First-principles data

Cr2Be3B [P63/mmc] | DFT (r2SCAN) | net magnetization 0.00 Bohr magnetons per atom
RbTlBr2 [Fm-3m] | r2SCAN+rVV10 | E_form -1.47 eV atom⁻¹
MoTeO5 [P21], no spin | r2SCAN+rVV10 | mass per unit volume 4.92 g/cm^3 | atomization energy per atom 4.91 eV atom⁻¹
CuAuCl4 [C2/c] | rev-vdW-DF2 | net magnetization 0.00 Bohr magnetons per atom
LuAgCd2Te4 [I-42m], temperature: 300, bands: hse06, carriers: electrons, doping: 19 | perturbation theory (r2SCAN) | electronic contribution to the dielectric constant as entered in AMSET 6.9
K2BaAu3Sb3 [P63/mcm] | r2SCAN+rVV10 | mass per unit volume 7.00 g/cm^3 | atomization energy per atom 3.29 eV atom⁻¹ | total DOS at the Fermi energy 0.48 per eV per atom
KPd2Si2 [I4/mmm] | DFT (PBE) | net magnetization 0.00 Bohr magnetons per atom
MgMn2As2 [P-3m1] | hybrid DFT (HSE06) | computed bandgap energy 1.58 eV
BaBi2S4 [Pnma] | r2SCAN, of the electrons alone, at long wavelengths | optical refractive index 2.990 | birefringence Δn 0.284
SrZnO2 [P3_121] | DFT (r2SCAN) | mass per unit volume 5.06 g/cm^3 | ΔE vs. competing phases 27 meV/atom | atomization energy per atom 4.53 eV atom⁻¹
Dy2BiN [P4/nmm] | DFT (r2SCAN) (remark: 4f moments left out) | net magnetization 0.00 Bohr magnetons per atom
HfZrAu [I4mm] | DFT (r2SCAN) | mass per unit volume 12.45 g/cm^3 | ΔE vs. competing phases -5 meV/atom | atomization energy per atom 5.62 eV atom⁻¹ | total DOS at the Fermi energy 0.37 per eV per atom